Calculated properties

RuRh5 (C2/m), (100) surface, 17.0 Å film; PET-OMat-S (machine-learned potential); surface energy 2.40 J/m²
L12 Cu3Au (111), thickness t = 8.8 Å; PET-OMAD-S (machine-learned potential); surface energy 1.38 J/m²
ordered W0.75Mo0.25 (010) (Cmmm), thickness t = 6.7 Å; EAM (force field); surface energy 2.47 J/m²
TiSi (Cmmm), (100) surface, 5.4 Å film; PET-OMat-S (machine-learned potential); surface energy 1.56 J/m²
ordered In0.6Ga0.4P0.8As0.2 (010) (Imm2), thickness t = 8.1 Å; DFT-LDA (remark: doubtful: it includes the strain energy of another functional's geometry); surface energy 0.83 J/m²
Li1 Sb1 Se2 (010) (Cm), thickness t = 5.7 Å; DFT (PBE); surface energy 0.09 J/m²
Ca3 Cl2 Cu2 O4 (101) (I4/mmm), thickness t = 7.6 Å; DFT-LDA (remark: doubtful: it includes the strain energy of another functional's geometry); surface energy 1.27 J/m²
Y2ScAlO6 (P-6m2), (11-20) surface, 7.0 Å film; LAK (remark: doubtful: it includes the strain energy of another functional's geometry); surface energy 1.21 J/m²
LaMnRuSi2 (I-4m2), (100) surface, 6.1 Å film; PET-OMat-S (machine-learned potential); surface energy 1.70 J/m²
Ca1 Na5 P3 Sr1 (100) (I-4m2), thickness t = 5.0 Å; DFT (PBE); surface energy 0.33 J/m²
C1 Ge2 Si3 (11-20) (P3m1), thickness t = 7.3 Å; DFT (PBE) (remark: doubtful: it includes the strain energy of another functional's geometry); surface energy 0.51 J/m²
Cu3 Sn1 (0001) (P63/mmc), thickness t = 4.2 Å; DFT (PBEsol); surface energy 1.12 J/m²
ordered Ga0.5Al0.5N (11-20) (P3m1), thickness t = 7.9 Å; PET-MAD-S 1.6 (machine-learned potential); surface energy 2.19 J/m²
Pd (palladium) (Fm-3m), (001) surface plane, thickness t = 5.9 Å; vdW-DF-cx; surface energy 2.11 J/m² [expt.: Pd (fcc, Fm-3m): mean surface energy = 2.1 J/m²]
Au2 Cu1 Sn3 (11-20) (R-3c), thickness t = 7.4 Å; PET-OMAD-S (machine-learned potential); surface energy 0.70 J/m²
moganite (SiO2) (C2/c), (001) surface, 3.4 Å film; AM05 (remark: doubtful: it includes the strain energy of another functional's geometry); surface energy 0.89 J/m² [expt.: SiO2 (phase not stated): mean surface energy = 0.287 J/m²]
Au1 Zn1 (11-20) (P63/mmc), thickness t = 8.1 Å; DFT (PBE); surface energy 0.58 J/m²
ordered Cd0.5Zn0.5Te (11-20) (R3m), thickness t = 9.0 Å; Stillinger-Weber (force field); surface energy 0.63 J/m²
antifluorite lithium selenide (111), thickness t = 17.4 Å; PET-OMAD-S (machine-learned potential); surface energy 0.33 J/m²
ordered W0.5Mo0.5 (010) (Pmm2), thickness t = 20.0 Å; DFT (PBE) (remark: doubtful: it includes the strain energy of another functional's geometry); surface energy 3.09 J/m²
Ag1 Al1 (10-11) (R-3m), thickness t = 7.7 Å; DFT-LDA (remark: doubtful: it includes the strain energy of another functional's geometry); surface energy 1.11 J/m²
Ni (Fm-3m), (001) surface, 3.5 Å film; DFT (PBE) (remark: doubtful: it includes the strain energy of another functional's geometry); surface energy 2.22 J/m² [expt.: Ni (Fm-3m): mean surface energy = 2.385 J/m² (high temperature, printed temperature unit doubtful)]
W (Im-3m), (110) surface, 11.2 Å film; r2SCAN meta-GGA (remark: doubtful: it includes the strain energy of another functional's geometry); surface energy 3.56 J/m² [expt.: W (Im-3m): mean surface energy = 2.8 J/m² (solid-vapor surface)]
2H-aluminum nitride (10-10), thickness t = 5.4 Å; DFT-LDA; surface energy 2.34 J/m²
zinc-blende cadmium selenide (110), thickness t = 11.0 Å; LAK (remark: doubtful: it includes the strain energy of another functional's geometry); surface energy 0.41 J/m²
Nb1 W3 (010) (Cmmm), thickness t = 6.7 Å; revPBE (remark: doubtful: it includes the strain energy of another functional's geometry); surface energy 2.93 J/m²
ordered HgSe0.5Te0.5 (11-20) (P3m1), thickness t = 6.9 Å; WC (remark: doubtful: it includes the strain energy of another functional's geometry); surface energy 0.13 J/m²
LaCuOSe (lanthanum copper oxyselenide) (P4/nmm), (100) surface plane, thickness t = 6.0 Å; LAK (remark: doubtful: it includes the strain energy of another functional's geometry); surface energy 0.81 J/m²
Mo (molybdenum) (Im-3m), (110) surface plane, thickness t = 4.4 Å; revPBE (remark: doubtful: it includes the strain energy of another functional's geometry); surface energy 2.62 J/m² [expt.: Mo (bcc, Im-3m): mean surface energy = 2.2 J/m²]
ordered Al0.75In0.25N (010) (Cm), thickness t = 6.4 Å; vdW-DF-cx (remark: doubtful: it includes the strain energy of another functional's geometry); surface energy 2.23 J/m²
Ba3GaN3 (P63/m), (0001) surface, 8.5 Å film; vdW-DF-C09 (remark: doubtful: it includes the strain energy of another functional's geometry); surface energy 0.70 J/m²
N1 Ru1 V1 (100) (I-4m2), thickness t = 6.1 Å; r2SCAN meta-GGA (remark: doubtful: it includes the strain energy of another functional's geometry); surface energy 1.76 J/m²